Calculated properties

Q: What does PBE0-D3(BJ)/SMD//B3LYP-D4 give for Mo–O bond cleavage in MoO₂(OH)-OMoO₂OH (a cluster model of MoO₃) by HF₂⁻ in aqueous solution (extra explicit waters: 3, etchant: 1 M, path: new group binds to the metal first) (remark: this method missed its lab check; in ωB97M-V/SMD it lies below a neighboring minimum, so is no barrier from that side; includes the metal's uptake of water; the metal may hold too few waters; forms with a further bridge, which can be much lower, were left out)?
A: The free energy at 25 °C of the third activated complex (cleavage of the Mo-O bond) with the separated reactants taken as zero is -8.7 kJ mol⁻¹.

Q: What does ωB97M-V/C-PCM//B3LYP-D4 give for H₃O⁺-mediated Si–N hydrolysis in the SiN_x cluster model SiF₃-NH₂ in aqueous acid (associative pathway, 3 additional explicit waters, etchant concentration 1 mol/L) (remark: this method missed its lab check; a structure keeps a stray imaginary mode; probably too high, as the hydronium must stay beside the bond)?
A: The Gibbs free energy of TS3 (H transfer) relative to the separated reactants at 25 °C is -12.3 kJ mol⁻¹.

Task: estimate the PBE0-D3(BJ)/SMD//B3LYP-D4 result for the aqueous cleavage of the Si-Si bond of SiH2(OH)-SiH2PH2 (a cluster model of phosphorus-doped silicon) by HF2⁻ (associative pathway, 3 additional explicit waters, etchant concentration 1 mol/L) (remark: this method missed its lab check; in ωB97M-V/SMD it lies below a neighboring minimum, so is no barrier from that side).
Answer: relative free energy of TS3 (3 H transfers, 25 °C, isolated reactants = 0) 47.7 kJ mol⁻¹

Task: estimate the DLPNO-CCSD(T)/CBS//B3LYP-D4 plus ωB97M-V/SMD solvation result for the aqueous cleavage of the Si-O bond of Si(OSiH3)2(OH)-OSiH3 (a cluster model of SiO2) by HF with H3O⁺ (3 further explicit waters, etchant at 1 mol/L, its parts already together, associative path) (remark: this method missed its lab check; in ωB97M-V/SMD it lies below a neighboring minimum, so is no barrier from that side).
Answer: free energy at 25 °C of the third activated complex (cleavage of the Si-O bond) with the separated reactants taken as zero 40.3 kJ mol⁻¹

Task: estimate the ωB97M-V/SMD//B3LYP-D4 result for Ge–Ge bond scission by aqueous HF₂⁻ in Ge(SiH₃)₂(OH)-GeH₃ (SiGe cluster model) (direct mechanism with no adduct intermediate, 3 additional explicit waters, etchant concentration 1 mol/L) (remark: this method missed its lab check; in ωB97M-V/SMD it lies below a neighboring minimum, so is no barrier from that side).
Answer: Gibbs free energy of TS3 (H transfer) relative to the separated reactants at 25 °C 122.9 kJ mol⁻¹

Q: What does PBE0-D3(BJ)/SMD//B3LYP-D4 give for aqueous-phase Si–N bond cleavage by H2O in the silicon nitride model cluster Si(NH₂)₂F-NHSiH₃ (2 additional explicit water molecules, pure water, associative mechanism) (remark: this method missed its lab check; in ωB97M-V/SMD it lies below a neighboring minimum, so is no barrier from that side)?
A: The Gibbs free energy of TS3 (H transfer) relative to the separated reactants at 25 °C is 20.3 kJ mol⁻¹ and the ΔG(TS4) vs. separated reactants (H transfer, 25 °C) is 20.1 kJ mol⁻¹.

Task: estimate the PBE0-D3(BJ)/SMD//B3LYP-D4 result for Sn–O bond cleavage in Sn(OH)₃-OSn(OH)₂CH₃ (tin-oxo photoresist cluster model) by HF in aqueous solution (extra explicit waters: 3, etchant: 1 M, path: new group binds to the metal first) (remark: this method missed its lab check; in ωB97M-V/SMD it lies below a neighboring minimum, so is no barrier from that side; includes the metal's uptake of water; the metal may hold too few waters; forms with a further bridge, which can be much lower, were left out).
Answer: free energy at 25 °C of the third activated complex (cleavage of the Sn-O bond) with the separated reactants taken as zero -26.5 kJ mol⁻¹

Q: What does DLPNO-CCSD(T)/CBS//B3LYP-D4 plus ωB97M-V/SMD solvation give for H₃O⁺-mediated Si–N hydrolysis in the SiN_x cluster model Si(NH₂)F₂-NH₂ in aqueous acid (associative pathway, 3 additional explicit waters, etchant concentration 1 mol/L) (remark: this method missed its lab check; in ωB97M-V/SMD it lies below a neighboring minimum, so is no barrier from that side)?
A: The Gibbs free energy of TS3 (H transfer) relative to the separated reactants at 25 °C is -25.5 kJ mol⁻¹.